{"formula": "LiMgCr4Se8", "sg": "F-43m", "xc": "Meep, on r²SCAN", "wire-grid PER at 365 nm [dB]": 17.6, "wire-grid polarizer transmittance at 365 nm [%]": 70}
{"formula": "Ta2W", "sg": "I4/mmm", "xc": "the bands' velocities (r²SCAN, with PBEsol's spin-orbit correction)", "unscreened plasma frequency (r2SCAN, spin-orbit corrected where applicable) [eV]": 6.80}
{"formula": "NiAs-type magnesium monosulfide", "xc": "DD-r²SCANH", "offset of the lowest direct gap above the band gap computed with DD-r²SCANH [eV]": 0.36}
{"formula": "ScIn3S6", "sg": "R3", "xc": "AMSET without the carriers' screening of phonons (r²SCAN's bands fitted to HSE06's, with spin-orbit coupling)", "electron mobility at 900 K (AMSET) [cm2/V·s]": 15, "(S²σ)_max (n-type, T = 900 K, AMSET) [μW/(cm K²)]": 5.1, "Seebeck coefficient calculated with AMSET at 900 K and an electron concentration of 10¹⁹ cm⁻³ [uV/K]": -336, "peak n-type ZT at 900 K with an assumed lattice thermal conductivity": 0.36, "μe (AMSET, 900 K, second-best axis) [cm2/V·s]": 19, "electron POP scattering rate at 900 K (undoped crystal) [per ps]": 252.6}
{"formula": "Dy2SnS5", "sg": "Pbam", "xc": "r²SCANh", "density ρ [g/cm³]": 6.07, "energy relative to competing phases [meV per atom]": 20}
{"formula": "CaMg8Al4", "sg": "I4/mmm", "xc": "r2SCAN meta-GGA", "density ρ [g/cm³]": 2.03, "energy relative to competing phases [meV per atom]": 22, "E_coh [eV atom⁻¹]": 2.39, "density of states at the Fermi level [per eV per atom]": 0.40}
{"formula": "triclinic bismuth orthoniobate", "xc": "r2SCAN meta-GGA", "ion-clamped dielectric constant (r²SCAN)": 5.74}
{"formula": "AgCuAl2Te4", "sg": "I-4", "xc": "HSE06 hybrid DFT", "theoretical Eg [eV]": 2.1}
{"formula": "scandium zirconate", "sg": "P-1", "xc": "DD-RSH-CAM with spin-orbit coupling", "theoretical Eg [eV]": 7.0}
{"formula": "Cr4SiS8", "sg": "F-43m", "xc": "r²SCAN+U", "cell volume per atom [Å³ per atom]": 19}
{"formula": "ScTaC", "sg": "Pmmn", "xc": "r2SCAN meta-GGA", "density ρ [g/cm³]": 8.52, "energy relative to competing phases [meV per atom]": 7, "density of states at the Fermi level [per eV per atom]": 0.31}
{"formula": "HgSbAs", "sg": "R3m", "xc": "r²SCAN+rVV10", "modulus of rigidity [GPa]": 10, "E [GPa]": 26}
{"formula": "Er7Au2Te2", "sg": "C2/m", "xc": "r²SCAN+rVV10", "remark": "4f moments left out; the magnetic order is undecided", "maximum local magnetic moment [Bohr magnetons]": 0.16, "magnetization [T]": 0.04, "absolute spin polarisation at the Fermi level [%]": 9}
{"formula": "B27 hafnium monoboride", "xc": "r2SCAN meta-GGA", "mean imaginary relative permittivity ε″ due to interband transitions in the 800–2500 nm range": 12.2, "average C_abs/V of a small sphere in water (λ = 700–1350 nm) [μm² per μm³]": 8.4, "average C_abs/V of a small sphere in water (λ = 400–700 nm) [μm² per μm³]": 14.1}
{"formula": "AgMg3Se4", "sg": "Pm-3m", "xc": "r²SCAN+rVV10", "K0 [GPa]": 72}
{"formula": "TlPb", "sg": "P4/mmm", "case": "spin-orbit: if heavy", "xc": "the Boltzmann equation for a metal (r²SCAN, scaled by Ziman's formula, with PBEsol's spin-orbit correction)", "ρph(77 K) from Ziman's formula (r2SCAN, with any SOC correction) [μΩ cm]": 10.01}